First-principles data

crystal & space group & functional & remark & hole effective mass (harmonic mean over directions) [m_0] & Voigt–Reuss–Hill shear modulus [GPa] & Hill-averaged Young's modulus [GPa] & C11 [GPa] & C12 [GPa] \\
\hline
AuAlS2 & P42/m & DFT (PBEsol) & doubtful: it relaxed to a cell whose proportions differ from the given one's by over 8% & 0.734 & 7.87 & 19.58 & 15.45 & 3.49 \\